FePd6W (space group P4/mmm), Ni on the Fe site (Ni_Fe), substituted fraction x = 1/4 by HSE06 (remark: doubtful: the cells may be in different spin or electronic states, so their differences needn't come from the stated change) => density of states within about 0.4 eV of the Fermi level 0.248 states/eV per atom, spin polarisation near the Fermi level 5.35 %
TiNb2Mn3 (space group P4/mmm), (110) surface, 4.2 Å film by PET-OMat-S (machine-learned potential) => surface energy 2.18 J/m2